DFT results

Within r2SCAN, a Co_{Al} center in zirconium trialuminide (space group I4/mmm) (Al 4e site, D0_23 structure) is found to have a relaxation volume V_rel calculated with a supercell of 200 lattice sites of -2.8 Å³, a d_min(defect–Al) of 2.81 Å, a displacement of the Co defect atom from its site center of 0.10 Å, a Bader net charge of the cobalt atom forming the defect of -0.72 e and a Co defect site moment along the supercell's total magnetic moment of 1.77 μ_B.
A Zn_{Al} center in α-aluminum(III) oxide (space group R3̄c) (lowest formation energy configuration for each q) was studied in HSE06 (remark: not checked against measurements), where its relaxation volume of the defect with charge 0 equals 4.5 Å³.
An Au_{Si} center in diamond cubic elemental silicon (space group Fd3̄m) (lowest formation energy configuration for each q) was studied in r2SCAN (remark: the spin is unsure), where its relaxation volume of the defect with charge 0 equals 2.4 Å³, its lowest (most negative or least positive) strain derivative of the formation energy among defect orientations, (001) biaxial tension, q = 0 equals -135 meV/%, its maximum dE_f/dε over defect orientations for biaxial tensile strain in the (001) plane, charge state 0 equals 40 meV/%, its rate of change of the formation energy with uniaxial-stress tensile strain along [110], q = 0, lowest value over orientations equals -107 meV/% and its strain sensitivity of the defect formation energy under [110] uniaxial tensile stress, signed maximum over orientations (q = 0) equals 19 meV/%.
Within DD-r²SCAN, a vacancy of C next to a vacancy of C in 4H-SiC (space group P63mc) (in its lowest form at each charge) (remark: not checked against measurements) is found to have a relaxation volume in charge state +1 with the Fermi level at the valence band maximum of -2.6 Å³, a relaxation volume for q = +1, E_F at the CBM of -2.1 Å³, a formation energy shift per percent of tensile biaxial (001) strain, q = +1, at E_F = E_V of 259 meV/%, a lowest slope of formation energy vs. tensile strain among defect orientations, uniaxial stress along [100], charge +1, Fermi level at the valence band maximum of -27 meV/% and a strain coefficient of the formation energy (tension positive) for uniaxial loading along [100] with free lateral relaxation, most positive over orientations, charge +1, Fermi level at E_V of 169 meV/%.
A Ga_{Al} center in 2H-aluminium nitride (lowest formation energy configuration for each q) was studied in r2SCAN (remark: not checked against measurements), where its relaxation volume of the defect with charge 0 equals 2.0 Å³, its slope of the defect formation energy versus biaxial strain in the (001) plane (tensile positive) for charge state 0 equals -28 meV/% and its formation energy change per unit tensile strain under [100] uniaxial stress, defect charge 0 equals -10 meV/%.
Within DD-r²SCAN, the N_{O}–Si_{Hf} complex in hafnium(IV) oxide (space group Pca2₁) (lowest formation energy configuration for each q) (remark: not checked against measurements) is found to have a relaxation volume in charge state -1 with the Fermi level at the valence band maximum of 3.7 Å³, a relaxation volume for q = -1, E_F at the CBM of 1.9 Å³, a formation energy shift per percent of tensile biaxial (001) strain, q = -1, at E_F = E_V of -105 meV/% and a first derivative of the defect formation energy with respect to tensile strain, [100] uniaxial stress, q = -1, Fermi level pinned at the top of the valence band of -40 meV/%.
A Kᵢ center in ordered Hf₀.₅Zr₀.₅O₂ (space group Pc) (ordered phase of the alloy, lowest-energy point on the hopping path) was studied in r2SCAN (remark: a rival form or path lies close; not checked against measurements), where its relaxation volume in charge state +1 with the Fermi level at the valence band maximum equals 19.0 Å³ and its relaxation volume for q = +1, E_F at the CBM equals 21.1 Å³.
Within HSE06, the F_{O}–Na_{Zn} complex in wurtzite zinc monoxide (lowest formation energy configuration for each q) (remark: not checked against measurements) is found to have a relaxation volume of the defect with charge 0 of 8.0 Å³, a slope of the defect formation energy versus biaxial strain in the (001) plane (tensile positive) for charge state 0 of -93 meV/%, a rate of change of the formation energy with uniaxial-stress tensile strain along [100], q = 0, lowest value over orientations of -27 meV/% and a strain sensitivity of the defect formation energy under [100] uniaxial tensile stress, signed maximum over orientations (q = 0) of -23 meV/%.